Simulation summary

r2SCAN+D3(BJ) run on Cd₃SeS₂ in Imm2 (remark: doubtful: it includes the strain energy of another functional's geometry) finished: formation energy = -0.8 eV per atom
optB88-vdW run on Bi₂SSeTe in R3m (remark: doubtful: it includes the strain energy of another functional's geometry) finished: formation energy = -0.4 eV per atom
AM05 run on MgZnCd₄O₆ in P3m1 (remark: doubtful: it includes the strain energy of another functional's geometry) finished: formation energy = -1.3 eV per atom
DFT-PBE run on Si6Ge3CSn2 in P1 (remark: doubtful: it includes the strain energy of another functional's geometry) finished: formation energy = 0.2 eV per atom